PBEsol gives antipolar orthorhombic (Pbca) HfO2 with Al on 12.5% of the cation sites and compensating vacancies on 3.12% of the O sites, with the dopants filling adjacent cation planes in turn, normal to the polar phase's a axis (relaxed lattice, Hf₂₈Al₄O₆₂ simulation cell) (remark: not checked against measurements) a min(apc, bpc, cpc) of 4.976 angstrom, a second-longest pseudocubic lattice parameter of 4.996 angstrom and a largest of the three pseudocubic cell lengths of 5.176 angstrom.
DD-r2SCAN predicts that a S–Sn defect pair (S(Si)–Sn(Si)) in diamond cubic Si (Fd-3m) (total magnetization (μB): 1 for q = +1, 0 for q = 0) (remark: such barriers missed their lab check, and real ones can be far lower) has an electron capture barrier from Marcus theory (initial charge state +1) of 0.65 eV.
r2SCAN+rVV10 predicts that Hf(NO3)4 adsorbed on bare Cu(111) (0.88 nm² cell) (remark: the adsorbed molecule has a nearly broken bond) has a supercell dipole moment change due to adsorption, positive when the positive end points to the vacuum of -0.31 e Å, a work function change upon adsorption of 0.67 eV, a zero-point energy (ZPE) contribution to the adsorption energy of -0.10 eV and an entropy of adsorption in the harmonic approximation at 250 °C and 1 bar of -201 J/(mol K).
PBEsol on r2SCAN+rVV10 geometries gives an isolated slab with 6 metal-atom layers built from bulk P42/nmc HfO₂ in the (101) orientation (indices referred to a 3.6 × 3.6 × 5.2 Å cell, clean surfaces, 2 Sm substituting for Hf and 1 O vacancy per 45 Å² surface cell, dopants in the second cation layer from the surface) (remark: not checked against measurements; the doped film is only metastable) a solution energy (taking up bixbyite Sm2O3 and giving off monoclinic HfO2) of -0.677 eV per Sm and a vacuum-level offset of the doped film minus that of the undoped film (dopant-side face relative to the opposite face) of -1.20 eV.
PBEsol on r2SCAN geometries gives Ru on Al's site in Ti2AlC (P63/mmc) (remark: not checked against measurements) a solution energy of Ru relative to bulk Ru and bulk Al of 1.49 eV.
HSE06-D3(BJ)//r2SCAN+rVV10 gives the reaction Ge2H5* → GeH2* + GeH3* (decomposition of an adsorbed fragment; the group's GeH3 moves to a surface Si atom that is two bonds from its site, and its Ge atom bonds to a surface Si atom that is bonded to its site) at the two atoms of one dimer (Si-Ge2H5 and Si-H) on otherwise clean Si₀.₅Ge₀.₅(001)(2×1) of an unrelaxed epilayer lattice-locked to silicon, −2.0% biaxial strain (in-plane supercell area 2.36 nm²) (remark: not checked against measurements; one random arrangement of the alloy) a ΔE to the best-site product found of -0.56 eV.
rev-vdW-DF2 predicts that ZrCp(NMe2)3 adsorbed on Ru(0001), with a full layer of H in fcc hollows (coverage 0.99 per nm², reacted: ZrC11H24N3 (with H from the surface, unbound)) (remark: not checked against measurements; other products may be lower) has a ΔE_ads, reactive, from the gas phase (exothermic < 0) of -1.32 eV.
a collision-limit estimate on r2SCAN-D4//PBE0-D3(BJ) predicts that the gas-phase reaction Cu(hfac)2(NCMe) → Cu(hfac)2 + MeCN (NCMe: acetonitrile, hfac: hexafluoroacetylacetonato) (remark: not checked against measurements) has a log10 of an upper bound on the high-pressure rate constant in s⁻¹ at 200 °C of 12.2.
rev-vdW-DF2//r2SCAN+rVV10 predicts that the reaction O-H* + Ru(EtCp)2 → O-Ru(EtCp)* + EtCpH (Ru(EtCp)2 = bis(ethylcyclopentadienyl)ruthenium) at a full inhibitor layer of (dimethylamino)dimethyl(octyl)silane (bound by SiMe2(nOct)(NMe2) + H* → SiC10H23* + C2H7N; 0.7 per nm²) on methylated amorphous SiO₂ with 2.8 Si-CH₃/nm² and 1.4 OH/nm² (model of SiOCH) (in-plane cell area 1.45 nm²) (remark: not checked against measurements; one patch of a glass that a learned potential made; the slab may have a lower form) has a transition-state energy relative to the separated reactants of 1.70 eV, an Ea from the adsorbed state of 2.32 eV, a transition-state energy difference between the inhibited and uninhibited surfaces (inhibited − uninhibited, each at its best site) of 0.50 eV, a reaction energy from the separated reactants to the adsorbed products of 0.89 eV and an overall energy change of reaction from isolated reactants to isolated products of 2.57 eV.
HSE06 gives a missing O atom (v(O)) in monoclinic HfO₂ (charge +1, spin 1/2, on the O site with 3 Hf at a mean 2.08 Å, about C1 symmetry, nucleus: Hf with 6 O at 2.03 to 2.17 Å, 4.1 Å from the atom with the most spin) a local spin population from Voronoi analysis of 0.184 electrons, an integrated s spin density inside the atomic PAW sphere of 0.003 electrons, a local p-channel spin population (PAW-sphere projection) of 0.005 electrons and an integrated d spin density inside the atomic PAW sphere of 0.057 electrons.
r2SCAN+rVV10 on rescaled r2SCAN geometries predicts that argon trapped by the aluminum vacancy in CuAl₂ (I4/mcm) (remark: not checked against measurements; the small cell strains the interstitial, raising its energy) has a log₁₀(N_vac/N_host) for a trapped Ar fraction of 0.5 at T = 100 °C of -36.2, a log₁₀(N_vac/N_host) for a trapped Ar fraction of 0.5 at T = 400 °C of -20.2 and a log₁₀(N_vac/N_host) for a trapped Ar fraction of 0.5 at T = 800 °C of -12.8.
HSE06-D3(BJ) on r2SCAN+rVV10 geometries gives one H2O molecule on free-standing monolayer 1H-WS2 with two S vacancies, one in each face and as close as they can be (dissociated and chemisorbed) (remark: one such state, which may not be the lowest) a calculated HOMO–LUMO gap at the Γ point in a periodic sheet of 79 atoms of 1.24 eV.
HSE06 on r2SCAN geometries predicts that an In atom (bonded to 6 O; 3.94 Å from the defect) at an O vacancy (charge +2; the missing O was bonded to 2 Ga and 1 Zn; nearest metals Ga at 2.1 Å, Ga at 2.7 Å, Zn at 2.7 Å, Ga at 3.4 Å and Zn at 3.9 Å) in a-InGaZnO₄ (cooling rate 270 K/ps) (remark: such values missed their lab check, which had only other elements; a learned potential made the glass) has a C_Q(¹¹⁵In) of 256 MHz.
optB88-vdW//rev-vdW-DF2 gives ZnBr2 (I41/acd) (remark: not checked against measurements) a Gf at 200 °C vs. solid Zn and Br₂ gas at 1 bar (harmonic) of -0.890 eV/atom, a Gf at 300 °C vs. solid Zn and Br₂ gas at 1 bar (harmonic) of -0.839 eV/atom and a Gf at 400 °C vs. solid Zn and Br₂ gas at 1 bar (harmonic) of -0.788 eV/atom.
HSE06 predicts that Hf₂Ga₃ (Fdd2) (geometry optimized at the r²SCAN level, axis convention c < a < b) has a (ρ₀λ)_a, constant mean free path of 23.1 ×10⁻¹⁶ Ω m², a resistivity–mean free path product for transport along b, constant-λ approximation of 25.6 ×10⁻¹⁶ Ω m², a product of bulk resistivity and electron mean free path for current along c, with constant mean free path of 13.5 ×10⁻¹⁶ Ω m² and a ρλ (constant λ, from direction-averaged σ) of 19.1 ×10⁻¹⁶ Ω m².
r2SCAN+rVV10 with HSE06 band edges predicts that interstitial Ru in wurtzite CdS (P63mc) (with the pure elements as reservoirs) (remark: a lower state may be missing; not checked against measurements) has a formation energy ΔEf with the Fermi level at the center of the bandgap of 3.04 eV and a favored charge state for the Fermi level at the gap center of 2 e.
B2GP-PLYP-D3(BJ)//ωB97X-D3(BJ) predicts that the gas-phase dissociative electron attachment e⁻ + BCl(OtBu) → BCl + OtBu⁻ (remark: not checked against measurements) has a thermodynamic energy threshold E_thr at 0 K of 2.54 eV.
r2SCAN+rVV10//rev-vdW-DF2 predicts that SiClI₂(a) → SiI₂(a) + Cl(a) on the Si-terminated (10-12) face of NbSi₂ (remark: not checked against measurements; the surface itself rearranges) has a reaction energy relative to isolated adsorbed species, without coadsorbate interactions of -0.70 eV.
HSE06-D3(BJ)//r2SCAN+rVV10 gives the reaction Zn* + F* + HNMe2(g) → Zn(NMe2)* + HF(g) at a top Zn atom (originally bonded to 4 F and 1 O) on fluorinated wurtzite ZnO (10-10) surface with an F coverage of 11.9 nm⁻² (1.34 nm² slab cell) (remark: not checked against measurements; the surface is metastable, as it has a lower form) an energy change on ligand uptake of 0.05 eV.
r2SCAN on r2SCAN+rVV10 geometries gives a surface O atom (bonded to Si; accepting an H bond from N, accepting 2 H bonds from O; level with the adsorbate-free surface's top heavy atom) beside reacted Zr(NMe2)4 (turned into C8H26N4Zr (with H2 from the slab, on O)) on (0001)-oriented 4H-SiC with a single OH attached to every outermost silicon atom (surface coverage 1.02 nm⁻²) (remark: an idealized termination; other products may be lower) a ground-state QTAIM charge of O of -1.52 e and a net Bader charge of the core-ionized oxygen atom, core-hole charge included of -0.88 e.
r2SCAN predicts that cleavage on the (311) plane of CoSi2 (Fm-3m) (fluorite-type structure, cut between atomic planes 0.40 Å apart, with Co outermost on one side and Si on the other) (remark: may be of another magnetic state; r2SCAN probably overstates the clean faces' magnetism) has a cleavage stress σ at an opening of 1.05 Å (unrelaxed) of 23.9 GPa, a cleavage stress σ at an opening of 1.4 Å (unrelaxed) of 18.3 GPa, a cleavage stress σ at an opening of 1.9 Å (unrelaxed) of 9.59 GPa, a cleavage stress σ at an opening of 2.6 Å (unrelaxed) of 4.17 GPa and a cleavage stress σ at an opening of 3.6 Å (unrelaxed) of 1.30 GPa.
rev-vdW-DF2 predicts that C substitutional at the S site of freestanding single-layer 1T-SnS₂ (remark: such values missed their lab check) has a (−/0) level relative to the valence band maximum of 1.55 eV, a (−/0) level's depth below the conduction band minimum of -0.07 eV and a (0/-1) charge transition level relative to the vacuum level of -5.39 eV.
B2GP-PLYP-D3(BJ)//ωB97X-D3(BJ) gives gaseous SeS2 (name: selenium disulfide) a vertical ionization energy of 9.45 eV and an adiabatic electron affinity (AEA) of 2.81 eV.
r2SCAN with semicore states gives an In atom (bonded to 5 O at 2.10 to 2.24 Å) in a-In–Ga–Zn–O with cation ratio In:Ga:Zn = 3:2:1 (undefected host, quenched structure no. 2) (remark: such values missed their lab check, which had only other elements; a learned potential made the glass) a C_Q(¹¹⁵In) of 267 MHz.